formula, symmetry, theory, theoretical HISS band gap [eV], "theoretical smallest vertical gap relative to the band gap Eg, both from HISS [eV]"
tetragonal BeLi2SiSe4, "I-4, no. 82", HISS, 3.91, 0.00